Compound  Space group  System  Functional  Remark  Result
α-quartz SiO2  P3221  Pd on Si's site, net spin 2 μB at charge 0 and 1 μB at charge -1, in a metastable form at charge 0  DD-r2SCAN  a lower state was found; such barriers missed their lab check, and real ones can be far lower  Marcus hole-capture barrier, q = -1 1.87 eV
β-Si<sub>3</sub>N<sub>4</sub>  P6<sub>3</sub>/m, hexagonal  Cd substituting for Si (Cd<sub>Si</sub>), M<sub>tot</sub> = 1 μ_B at q = -1, M<sub>tot</sub> = 0 μ_B at q = -2  HISS  such barriers missed their lab check, and real ones can be far lower  Marcus hole-capture barrier, q = -2 0.26 eV
diamond cubic Si  -  F–Au complex (F<sub>i</sub>–Au<sub>Si</sub>), M<sub>tot</sub> = 1 μ_B at q = +1, M<sub>tot</sub> = 2 μ_B at q = 0  r2SCAN meta-GGA  it has rearranged away from the named sites; the spin is unsure; other motions may carry the capture; such barriers missed their lab check, and real ones can be far lower  Marcus hole-capture barrier, q = 0 0.07 eV
monoclinic HfO<sub>2</sub>  P2<sub>1</sub>/c, monoclinic  N interstitial (N<sub>i</sub>), M<sub>tot</sub> = 1 μ_B at q = +2, M<sub>tot</sub> = 0 μ_B at q = +1  DD-r2SCAN  other motions may carry the capture; such barriers missed their lab check, and real ones can be far lower  electron capture barrier from Marcus theory (initial charge state +2) 0.53 eV
4H-SiC  -  Ta interstitial (Ta<sub>i</sub>), M<sub>tot</sub> = 1 μ_B at q = +2, M<sub>tot</sub> = 0 μ_B at q = +1  HISS  such barriers missed their lab check, and real ones can be far lower  electron capture barrier from Marcus theory (initial charge state +2) 1.16 eV; Marcus hole-capture barrier, q = +1 1.96 eV
wurtzite GaN  -  Si substituting for N (Si<sub>N</sub>), total spin moment of 1 μB in the +4 charge state and 0 μB in the +3 charge state, with a metastable structure in the +4 charge state  HSE06 hybrid DFT  it has rearranged away from the named sites; one charge is never the lowest (negative U); the same atoms are lower as another defect; an unsure charge correction; such barriers missed their lab check, and real ones can be far lower  electron capture barrier from Marcus theory (initial charge state +4) 1.39 eV; classical barrier for hole capture at charge state +3 (configuration-coordinate diagram) 0.00 eV; Marcus hole-capture barrier, q = +3 0.00 eV